First-principles data

optB88-vdW gives tetragonal BLaPtRh₂ in No. 123 (remark: doubtful: it includes the strain energy of another functional's geometry) an E_f of -0.7 eV per atom.